First-principles data

ThCr2Si2-type SrPd2Sb2 (I4/mmm) by r2SCAN, for the best-conducting or the mean polarisation => energy of the lowest-lying plasmon mode for the most conducting or the mean polarization 12.00 eV
Sc2PtAu (P4/mmm) by r2SCAN, for the best-conducting or the mean polarisation (remark: above a zero of ε1 at 2.45 eV that is too damped to count) => energy of the lowest-lying plasmon mode for the most conducting or the mean polarization 11.91 eV
monoclinic Ag₂Cu₂Ga₆O₉ (No. 11), wavelength: 633, thickness: 10 by r2SCAN, for the best-conducting or the mean polarisation => energy of the lowest-lying plasmon mode for the most conducting or the mean polarization 2.16 eV
trigonal InGaS (No. 164) by r2SCAN+rVV10, for the best-conducting or the mean polarisation (remark: above a zero of ε1 at 3.24 eV that is too damped to count) => energy of the lowest-lying plasmon mode for the most conducting or the mean polarization 14.45 eV
1T-TaS2 (P-3m1) by r2SCAN, for the best-conducting or the mean polarisation (remark: above a zero of ε1 at 2.75 eV that is too damped to count) => energy of the lowest-lying plasmon mode for the most conducting or the mean polarization 21.88 eV
tetragonal MnIrGa (No. 119) by r2SCAN, for the best-conducting or the mean polarisation (remark: above a zero of ε1 at 0.39 eV that is too damped to count) => energy of the lowest-lying plasmon mode for the most conducting or the mean polarization 16.07 eV
trigonal Nb₂CSe₂ (No. 164) by r2SCAN, for the best-conducting or the mean polarisation (remark: above a zero of ε1 at 0.71 eV that is too damped to count) => energy of the lowest-lying plasmon mode for the most conducting or the mean polarization 21.77 eV
orthorhombic LiCaCd (No. 74) by r2SCAN, for the best-conducting or the mean polarisation => energy of the lowest-lying plasmon mode for the most conducting or the mean polarization 9.49 eV
cubic PdAl₂ (No. 225), wavelength: 633, thickness: 10 by PBE, for the best-conducting or the mean polarisation => energy of the lowest-lying plasmon mode for the most conducting or the mean polarization 2.56 eV
orthorhombic NaCaHg (No. 62), wavelength: 350, thickness: 10 by PBEsol, for the best-conducting or the mean polarisation => energy of the lowest-lying plasmon mode for the most conducting or the mean polarization 7.02 eV
orthorhombic Th₃Ru (No. 63), wavelength: 633, thickness: 10 by PBEsol, for the best-conducting or the mean polarisation => energy of the lowest-lying plasmon mode for the most conducting or the mean polarization 12.70 eV
Nb2Sn (I4/mmm) by r2SCAN, for the best-conducting or the mean polarisation (remark: above a zero of ε1 at 0.69 eV that is too damped to count) => energy of the lowest-lying plasmon mode for the most conducting or the mean polarization 7.50 eV
rhombohedral Y₂Os₃Be (No. 166) by r2SCAN, for the best-conducting or the mean polarisation => energy of the lowest-lying plasmon mode for the most conducting or the mean polarization 16.53 eV
monoclinic Y₄NiCu₃Si₄ (No. 6) by r2SCAN, for the best-conducting or the mean polarisation (remark: above a zero of ε1 at 0.62 eV that is too damped to count) => energy of the lowest-lying plasmon mode for the most conducting or the mean polarization 15.42 eV
Hg9Se (R-3m) by r2SCAN+rVV10, for the best-conducting or the mean polarisation => energy of the lowest-lying plasmon mode for the most conducting or the mean polarization 7.42 eV
cubic PdCdAs (No. 216) by r2SCAN+rVV10, for the best-conducting or the mean polarisation => energy of the lowest-lying plasmon mode for the most conducting or the mean polarization 8.00 eV